First-principles data

At the WC level, the (001) surface of MnFe2Ni3 (P2/m) (6.1 Å film) shows a near-Fermi-level density of states (DOS, window half-width ≈ 0.2 eV) of 1.190 states/eV per atom, a DOS spin polarization near E_F of -31.97 % and a maximum site-projected spin moment of 2.807 μ_B.
At the PBEsol level, the (100) surface of orthorhombic magnesium germanium nitride (5.5 Å film) shows a mean nearest-neighbor separation of 1.825 Å, a distance between the top and bottom atomic planes of the slab of 3.760 Å and a separation of the closest pair of atoms of 1.764 Å.
At the PBE level, a (001) film of WSi2 (about 12 Å thick, with Ge for the outermost Si) shows a mean nearest-neighbor separation of 2.623 Å, a vertical height h between the lowest and highest atoms of 10.83 Å and a minimum distance d_min from a substitution site to any atom in the rest of the slab of 2.743 Å.
According to HSE06@PBE, the (101̄0) surface of InGa₂P₃ (No. 186) (6.8 Å film) has a theoretical lowest direct band-gap energy E_dir of 1.976 eV.
At the HSE06 level, substitutional indium on the tin site (In_Sn) in ZrSnSe₄ (No. 164) (1 in 4) (remark: doubtful: the step to a band edge, which was taken from another method's bands, may not hold here) shows a theoretical electronic gap between occupied and empty levels of 0.000 eV.
At the PBEsol level, MoAg (No. 11) shows an a of 2.696 Å, a lattice parameter b of 4.094 Å, a length of lattice vector c of 5.812 Å, a ρ of 10.58 g/cm3, a mean nearest-neighbor separation of 2.631 Å and a conventional unit cell angle β of 94.60 deg.
At the EAM (force field) level, PdAu (No. 221) shows an atomic volume of 16.1 Å3/atom.
According to PBEsol, GaBAsSb (No. 160) has a minimum optical phonon frequency ω_min at the Γ point (imaginary modes negative) of 69.43 1/cm.
At the PBEsol level, substitutional nitrogen on the oxygen site (N_O) (site 4 of 4) in BST50 (No. 6) (1 in 18) shows an a of 3.911 Å, a lattice parameter b of 7.875 Å, a length of lattice vector c of 4.023 Å, a ⟨d⟩ from the doped site to its 2 NNs of 2.029 Å and a volume change per atom of 1.002 %.
At the PET-OMat-S (machine-learned potential) level, the (11-20) surface of Ca2N (R-3m) (3.6 Å film) shows a surface energy γ of 0.49 J m-2.
At the LDA level, scotlandite (lead sulfite) (remark: doubtful: it includes the strain energy of another functional's geometry) shows a ΔE_f of -1.61 eV/atom. When PbSO3 (phase not stated) is measured, the formation enthalpy is -669.9 kJ/mol (298 K).
According to PET-MAD-S 1.6 (machine-learned potential), ordered InP₀.₄As₀.₆ (No. 160) has a minimum optical phonon frequency ω_min at the Γ point (imaginary modes negative) of 32.18 1/cm.
According to r2SCAN, neutral antisite zinc on the lead sublattice (Zn_Pb) in ZnPb (No. 221) (32-atom cell) has a near-Fermi-level density of states (DOS, window half-width ≈ 0.4 eV) of 0.421 states/eV per atom.
According to PET-OMat-S (machine-learned potential), substitutional platinum on the gold site (Pt_Au) (next to 12 Au) in Au₄Cu (No. 166) (1 in 28) has a ΔE_sub of -0.02 eV.
According to PBE+U, the (010) surface of Na₂MnCl₄ (No. 55) (12.0 Å film) has a magnetic moment of 0.71 μB per atom.
At the PBE level, the neutral nitrogen vacancy (V_N) in ordered Ga₀.₅Al₀.₅N (No. 21) (under -0.5% of biaxial strain in the (110) plane ({100} on the underlying cubic axes), 32-atom cell) shows a total magnetic moment per cell of 0.925 μ_B and a maximum site-projected spin moment of 0.113 μ_B.